DFT results

r2SCAN+rVV10 gives a surface Rh atom (bonded to 9 Rh, and to C and Co of the adsorbate; 0.2 Å above the adsorbate-free surface's top heavy atom; one of 2 alike) beside reacted dicobalt hexacarbonyl tert-butylacetylene (split into C10H10Co2O4 (on Rh) and 2 × CO (on Rh)) on adsorbate-free Rh(111) (θ = 1.01 nm⁻²) (remark: other products may be lower) a d_min(Rh–Rh) of 2.63 Å, a largest bond length d(Rh–Rh) of 2.80 Å, a surface–adsorbate Rh–C bond length of 2.07 Å and a surface–adsorbate Rh–Co bond length of 2.71 Å.